At the DFT (PBEsol) level, a (100)-oriented BaPtZn3 surface (I4mm) (6.6 Å film) shows an avg. NN distance rNN of 2.663 angstrom, a distance between the top and bottom atomic planes of the slab of 4.491 angstrom and a separation of the closest pair of atoms of 2.479 angstrom. According to DFT (PBEsol), a (001)-oriented AgAuTe surface (C2/m) (5.6 Å film) has an avg. NN distance rNN of 2.650 angstrom, a distance between the top and bottom atomic planes of the slab of 3.956 angstrom and a separation of the closest pair of atoms of 2.635 angstrom. According to DFT (r2SCAN), a (11-20)-oriented Al2In2NP3 surface (P3m1) (3.8 Å film) has an avg. NN distance rNN of 2.202 angstrom, a distance between the top and bottom atomic planes of the slab of 2.884 angstrom and a separation of the closest pair of atoms of 2.042 angstrom. According to DFT (r2SCAN), a (001)-oriented CrIr2 surface (Cmcm) (8.5 Å film) has an avg. NN distance rNN of 2.543 angstrom, a distance between the top and bottom atomic planes of the slab of 6.415 angstrom and a separation of the closest pair of atoms of 2.516 angstrom. At the DFT (PBEsol) level, a (001) slab of barium hafnium sulfide (BaHfS3) (Pnma) (10.4 Å film) shows an avg. NN distance rNN of 2.577 angstrom, a distance between the top and bottom atomic planes of the slab of 9.628 angstrom and a separation of the closest pair of atoms of 2.337 angstrom. According to DFT (r2SCAN), a (110)-oriented CrMo4V4 surface (I4/mmm) (19.2 Å film) has an avg. NN distance rNN of 2.566 angstrom, a distance between the top and bottom atomic planes of the slab of 17.05 angstrom and a separation of the closest pair of atoms of 2.452 angstrom. At the DFT (PBEsol) level, a film with its surfaces parallel to the (11-20) planes of Ge2Pt2Zn (about 9 Å thick (on the ordered crystal's own axes), with Ag for the outermost Pt) shows an avg. NN distance rNN of 2.528 angstrom, a vertical height h between the lowest and highest atoms of 6.806 angstrom and a distance from a substituted site to the nearest host atom in the film of 2.594 angstrom. At the DFT (PBEsol) level, the (110) surface of NbMnRuIr (F-43m) (4.4 Å film) shows an avg. NN distance rNN of 2.510 angstrom, a distance between the top and bottom atomic planes of the slab of 2.383 angstrom and a separation of the closest pair of atoms of 2.423 angstrom. According to DFT (r2SCAN), the (111) surface of VPd3 (Pm-3m) (11.1 Å film) has an avg. NN distance rNN of 2.657 angstrom, a distance between the top and bottom atomic planes of the slab of 8.967 angstrom and a separation of the closest pair of atoms of 2.631 angstrom. At the DFT (PBEsol) level, a (100)-oriented Nb2Te3 surface (C2/m) (12.4 Å film) shows an avg. NN distance rNN of 2.764 angstrom, a distance between the top and bottom atomic planes of the slab of 10.25 angstrom and a separation of the closest pair of atoms of 2.686 angstrom. At the DFT (r2SCAN) level, the (100) surface of Mg4RhNi (I422) (6.2 Å film) shows an avg. NN distance rNN of 2.569 angstrom, a distance between the top and bottom atomic planes of the slab of 5.156 angstrom and a separation of the closest pair of atoms of 2.548 angstrom. At the DFT (r2SCAN) level, a (010) slab of titanium monosilicide (TiSi) (Cmmm) (8.3 Å film) shows an avg. NN distance rNN of 2.639 angstrom, a distance between the top and bottom atomic planes of the slab of 6.183 angstrom and a separation of the closest pair of atoms of 2.638 angstrom. According to DFT (PBEsol), the (110) surface of Hf5MnRh4 (P4/mmm) (4.5 Å film) has an avg. NN distance rNN of 2.605 angstrom, a distance between the top and bottom atomic planes of the slab of 2.350 angstrom and a separation of the closest pair of atoms of 2.522 angstrom. According to DFT (PBEsol), a film with its surfaces parallel to the (100) planes of Ag3Au2 (about 10 Å thick, with Zn for the outermost Ag) has an avg. NN distance rNN of 2.670 angstrom, a vertical height h between the lowest and highest atoms of 7.209 angstrom and a distance from a substituted site to the nearest host atom in the film of 2.620 angstrom. At the DFT (r2SCAN) level, a (100)-oriented Fe2NiPt surface (I4/mmm) (5.5 Å film) shows an avg. NN distance rNN of 2.576 angstrom, a distance between the top and bottom atomic planes of the slab of 3.667 angstrom and a separation of the closest pair of atoms of 2.549 angstrom. According to r2SCAN+D3(BJ), a nanosheet of Hf3Te8Ti (R-3m) (2 layers) has an avg. NN distance rNN of 2.835 angstrom, a vertical height h between the lowest and highest atoms of 10.49 angstrom and an average spacing between neighboring layers of 6.947 angstrom. At the DFT (r2SCAN) level, a (100)-oriented Cu4Pt5 surface (I4/mmm) (8.1 Å film) shows an avg. NN distance rNN of 2.571 angstrom, a distance between the top and bottom atomic planes of the slab of 6.571 angstrom and a separation of the closest pair of atoms of 2.542 angstrom. At the hybrid DFT (HSE06) level, a (010)-oriented alpha-PbCl2-type manganese(II) fluoride surface (10.5 Å film) (remark: not the ground state) shows an avg. NN distance rNN of 2.071 angstrom, a distance between the top and bottom atomic planes of the slab of 10.23 angstrom and a separation of the closest pair of atoms of 2.015 angstrom. According to DFT (r2SCAN), a (110)-oriented PdTi surface (P4/mmm) (15.8 Å film) has an avg. NN distance rNN of 2.749 angstrom, a distance between the top and bottom atomic planes of the slab of 14.04 angstrom and a separation of the closest pair of atoms of 2.695 angstrom. According to DFT (r2SCAN), a (010)-oriented AsBi3Se2 surface (C2/c) (20.7 Å film) has an avg. NN distance rNN of 2.875 angstrom, a distance between the top and bottom atomic planes of the slab of 19.13 angstrom and a separation of the closest pair of atoms of 2.749 angstrom. According to hybrid DFT (HSE06), a (001)-oriented Mg3SSe2 surface (Immm) (11.4 Å film) has an avg. NN distance rNN of 2.583 angstrom, a distance between the top and bottom atomic planes of the slab of 9.751 angstrom and a separation of the closest pair of atoms of 2.454 angstrom. At the DFT (r2SCAN) level, the (100) surface of Rh3BSn (I4/mcm) (8.6 Å film) shows an avg. NN distance rNN of 2.147 angstrom, a distance between the top and bottom atomic planes of the slab of 7.624 angstrom and a separation of the closest pair of atoms of 1.921 angstrom. At the hybrid DFT (HSE06) level, a (100)-oriented Cd5STe4 surface (I-4m2) (6.8 Å film) shows an avg. NN distance rNN of 2.709 angstrom, a distance between the top and bottom atomic planes of the slab of 5.056 angstrom and a separation of the closest pair of atoms of 2.512 angstrom. At the DFT (r2SCAN) level, a (100)-oriented NbSi2Ta2 surface (P4/mbm) (10.0 Å film) shows an avg. NN distance rNN of 2.532 angstrom, a distance between the top and bottom atomic planes of the slab of 8.564 angstrom and a separation of the closest pair of atoms of 2.423 angstrom.